First-principles data

compound & space group & theory & result \\
\hline
In$_{2}$CeRbCl$_{6}$ & R3, no. 146 & r2SCAN+U & magnetisation 0.033 T \\
Nb$_{4}$NiC$_{2}$S$_{4}$ & P2/m, no. 10 & r2SCAN & states at the Fermi level per eV per atom of its element (Ni 3d) 0.58; states at the Fermi level per eV per atom of its element (Nb 4d) 0.46; states at the Fermi level per eV per atom of its element (C 2p) 0.070; states at the Fermi level per eV per atom of its element (S 3p) 0.13 \\
CuZnPdF6 & C2/c & r2SCAN+U & electrons per atom (filled shells, F 2p) 5.7; band centre from the valence band top (filled shells, F 2p) -4.18 eV \\
V$_{2}$BeO$_{6}$ & C2/c, no. 15 & r2SCAN & volume 15.0 Å³ per atom \\
ZnIr$_{4}$Y$_{5}$ & P4/mmm, no. 123 & r2SCAN & states at the Fermi level 0.33 per eV per atom \\
CdGeBi2 & I-42d & r2SCAN+rVV10 & sunlight absorbed by an opaque piece 54 %; daylight through a 10 nm film 28 %; width of hyperbolic range 0.00 eV; mean interband ε2 from 800 to 2500 nm 22 \\
AlRbSi & P4/nmm, no. 129 & r2SCAN & interband ε2 (0.5 eV) 0.45; interband ε2 (0.75 eV) 1.1; interband ε2 (1 eV) 3.0; interband ε2 (1.25 eV) 6.6; interband ε2 (1.5 eV) 3.8; interband ε2 (2 eV) 7.7 \\
La$_{5}$SrTe$_{6}$ & C2/m, no. 12 & r2SCAN+rVV10 & formation energy -1.86 eV per atom \\
Tl2CeYS4 & P2/m & r2SCAN+rVV10 & nearest neighbours (Y–S) 2.75 Å; nearest neighbours (Ce–S) 2.84 Å; nearest neighbours (Tl–S) 3.19 Å \\
C$_{12}$H$_{18}$N$_{2}$Zn & P$\bar{1}$, no. 2 & r2SCAN+rVV10 & field gradient Vzz (Zn) -14.5 ×10²¹ V/m²; field gradient's asymmetry (Zn) 0.30; quadrupole coupling size (Zn) 42.8 MHz; highest NQR line (Zn) 12.6 MHz \\
SrSb$_{2}$ & Cmm2, no. 35 & r2SCAN+rVV10 & interband ε2 (3 eV) 13; interband ε2 (5 eV) 8.0 \\
pyrite-type ruthenium(IV) oxide & - & r2SCAN & field gradient Vzz (Ru) -7.86 ×10²¹ V/m²; field gradient's asymmetry (Ru) 0.63; quadrupole coupling size (Ru) 87.5 MHz; highest NQR line (Ru) 24.6 MHz; field gradient Vzz (O) -3.82 ×10²¹ V/m²; field gradient's asymmetry (O) 0.01 \\
BiMgLa$_{2}$ & P4/mmm, no. 123 & r2SCAN+rVV10 & permittivity at 633 nm (ε1) 7.3; permittivity at 633 nm (ε2) 23 \\
GaZn$_{4}$Ag$_{8}$ & C2/m, no. 12 & r2SCAN & formation energy -0.01 eV per atom \\
C$_{14}$H$_{18}$BrClN$_{2}$ & P$\bar{1}$, no. 2 & r2SCAN+rVV10 & bulk over shear modulus 2.46; longitudinal sound speed 3.36 km/s; transverse sound speed 1.73 km/s; mean sound speed 1.93 km/s; Debye temperature 271 K; minimum lattice thermal conductivity 0.84 W/(m K) \\
calcium metatantalate (CaTa$_{2}$O$_{6}$) & P4$_{2}$/mnm, no. 136 & r2SCAN & hole mass (in the ab plane) 2.3 m_e; hole mass (along c) 2.7 m_e \\
Ir$_{5}$Fe & P$\bar{6}$2m, no. 189 & r2SCAN & largest spin moment within a sphere 3.20 μB \\
IrNi$_{2}$Sr & R$\bar{3}$m, no. 166 & r2SCAN & nearest neighbours (Ni–Ir) 2.42 Å; nearest neighbours (Sr–Ni) 2.85 Å \\
SnPbAt$_{4}$ & P2/m, no. 10 & r2SCAN+rVV10 shifted to the HSE06 gap & refractive index at long wavelengths 2.86; electronic permittivity 8.16; refractive index at 589 nm 3.36; birefringence at long wavelengths 0.009; birefringence at 589 nm 0.055; onset of direct absorption at 1 per μm 2.12 eV \\
PoI & C2/m, no. 12 & r2SCAN+rVV10 & mean Bader charge (Po) 0.34 e; mean Bader charge (I) -0.34 e \\
Al$_{3}$Fe$_{4}$ & I4/mmm, no. 139 & r2SCAN & absorption of a small sphere in water (400 to 700 nm) 15 μm²/μm³; absorption of a small sphere in water (700 to 1350 nm) 4.2 μm²/μm³ \\
MnRbBr$_{2}$F & P4/mmm, no. 123 & r2SCAN+U+rVV10 & electron mass (in the ab plane) 0.32 m_e; electron mass (along c) 0.60 m_e \\
Ni$_{7}$Ti$_{3}$ & C2/m, no. 12 & r2SCAN & mean Bader basin volume (Ti) 9.1 Å³; mean Bader basin volume (Ni) 12.9 Å³ \\
In$_{5}$Pt$_{2}$La$_{4}$ & P2/m, no. 10 & r2SCAN & unscreened plasma energy of free electrons 3.36 eV; least unscreened plasma energy over polarisations 2.84 eV; lowest plasmon 11.91 eV; plasmonic quality −ε1/ε2 at 633 nm 0.37; sunlight absorbed by an opaque piece 39 %; daylight through a 10 nm film 32 % \\